Pt₅Cu₃ (R3̄m, No. 166); HSE06; near-Fermi-level density of states (DOS, window half-width ≈ 0.4 eV): 0.453 states/eV per atom
Pd3S2 (R32); TM; calculated Eg: 0.00 eV
trinickel silicide (I4/mmm, No. 139); PBEsol; near-Fermi-level density of states (DOS, window half-width ≈ 0.2 eV): 1.018 states/eV per atom
zinc-blende lithium bromide, substitutional sulfur impurity at the bromine site, site fraction 1/27; r2SCAN; total spin magnetic moment of the cell: 1 μB; maximum local spin moment: 0.614 μB
GaAl7As4Sb4 (R3m), neutral Al-on-As antisite (site 4 of 4), 48-atom cell; r2SCAN (remark: doubtful: the moment doesn't fit the electron count, so bands are partly filled on this k-mesh); total spin magnetic moment of the cell: 1.75 μB; maximum local spin moment: 0.133 μB
Ba₂NiP (R3m, No. 160), substitutional strontium impurity at the barium site (site 2 of 2), site fraction 1/14; r2SCAN+SOC (remark: doubtful: it includes the strain energy of another functional's geometry); energy of substitution: -0.04 eV
Ga₂Al₃BAs₆ (Cm, No. 8); HSE06; calculated maximum gap around the Fermi energy: 1.330 eV; calculated energy gap between occupied and unoccupied states: 1.330 eV
Y3PSe2, (10-10) film, about 14 Å thick ({211} on the underlying cubic axes), with In for the outermost Y; HSE06; near-Fermi-level density of states (DOS, window half-width ≈ 0.2 eV): 0.181 states/eV per atom
HfZr7V6Fe6W4 (R3m); r2SCAN; near-Fermi-level density of states (DOS, window half-width ≈ 0.4 eV): 0.987 states/eV per atom; spin polarization near the Fermi level: 13.56 %; maximum local spin moment: 2.447 μB; mixing energy relative to Zr₄V₃Fe₃W₂ and Hf₄V₃Fe₃W₂ in the R3̄m structure: 0.396 meV atom⁻¹
Sr2Ga2Al (C2/m); PBEsol; near-Fermi-level density of states (DOS, window half-width ≈ 0.2 eV): 0.555 states/eV per atom
MgPb₃S₂Se₂ (R3m, No. 160), substitutional bismuth impurity at the lead site (next to 6 S), site fraction 1/12; r2SCAN; energy of substitution: 1.44 eV
InGaAlB₂Sb₅ (Cm, No. 8); PET-MAD-S 1.6 (machine-learned potential); formation energy: 0.12 eV atom⁻¹